DFT results

With HSE06, we obtain for CaNb$_2$O$_6$ in C2/m, #12 a calculated E$_g$ of 5.3 eV.

Calculations on GaSiPN$_4$ in R$\bar{3}$, #148 with HSE06 yield a calculated E$_g$ of 5.5 eV.

With HSE06, we obtain for K$_2$HgZn$_2$GeTe$_6$ in C2/c, #15 a calculated E$_g$ of 1.2 eV.

Calculations on Mg$_2$Zr$_5$O$_{12}$ in P1, #1 with r2SCAN yield a calculated E$_g$ of 4.5 eV.